Computed values

| formula | symmetry | case | theory | result |
|---|---|---|---|---|
| Co₃B | Pnma | (010) facet, slab thickness = 9.8 Å | DFT-r2SCAN | magnetic moment per atom 1.11 μB per atom |
| PdAu | - | (112̄0)-oriented film, thickness ≈ 7 Å, indexed as {110} in the underlying cubic cell, Pt substituted for the outermost Pd | DFT-PBEsol | mean distance to the closest neighbouring atom 2.703 Å; distance between the outermost atomic planes 5.652 Å; shortest interatomic distance between a substituted site and the remainder of the film 2.626 Å |
| SnGe2S3 | P3m1 | (11-20) surface, 5.8 Å film | DFT-PBE | electron affinity χ 3.93 eV |
| RbNa₂BO₃ | Pmmn | H_O (5-fold site), x_H = 8.33% | DFT (LDA) | theoretical occupied-unoccupied gap 0.000 eV |